DFT results

Sr2RuH6 (Fm-3m, No. 225); r2SCANh; energy to give off H2: 2.23 eV per molecule; mass that the first step gives off as H2: 2.14 %
NaCoH4 (P4/mmm, No. 123); r2SCAN (remark: the crystal is unstable); energy to give off H2: -0.91 eV per molecule
MgBe2H6 (C2/c, No. 15); r2SCANh (remark: the crystal is unstable); energy to give off H2: 0.24 eV per molecule
MgNiH3 (Pm-3m, No. 221); r2SCAN (remark: the crystal is unstable); energy to give off H2: -0.48 eV per molecule
magnesium iron hydride (Mg2FeH6) (Fm-3m, No. 225); r2SCAN; energy to give off H2: 0.96 eV per molecule; mass that the first step gives off as H2: 5.47 %
sodium alanate (NaAlH4) (I4_1/a, No. 88); r2SCAN; energy to give off H2: 0.32 eV per molecule; mass that the first step gives off as H2: 2.24 %
LaYH4 (R-3m, No. 166); r2SCAN (remark: the crystal is unstable); energy to give off H2: 2.07 eV per molecule
CeSc(BH4)6 (Fm-3); r2SCANh; energy to give off H2: 0.30 eV per molecule; mass that the first step gives off as H2: 4.96 %
La4H7 (P-43m, No. 215); r2SCAN (remark: the crystal is unstable); energy to give off H2: 2.14 eV per molecule
Y3PdH5 (Pmmm, No. 47); r2SCAN (remark: the crystal is unstable); energy to give off H2: -0.87 eV per molecule
Sc3MgH6 (R-3m, No. 166); r2SCAN (remark: the crystal is unstable); energy to give off H2: 0.05 eV per molecule
MgAlH5 (P2_1/c, No. 14); r2SCAN (remark: the crystal is unstable); energy to give off H2: 0.10 eV per molecule
MgBeH4 (Pnma, No. 62); r2SCAN (remark: the crystal is unstable); energy to give off H2: 0.20 eV per molecule
sodium gallium hydride (NaGaH4) (Cmcm, No. 63); r2SCANh; energy to give off H2: 0.13 eV per molecule; mass that the first step gives off as H2: 2.08 %
Ca2OsH6 (Fm-3m); r2SCAN; energy to give off H2: 2.12 eV per molecule; mass that the first step gives off as H2: 2.19 %
SrMg2RuH8 (P-3m1); r2SCAN; energy to give off H2: 0.97 eV per molecule; mass that the first step gives off as H2: 1.23 %